Computed values

Crystal, Symmetry, Theory, Average Hf-site bond length (8 nearest neighbors) [angstrom]
HfMoTe4, Pm, rVV10, 3.107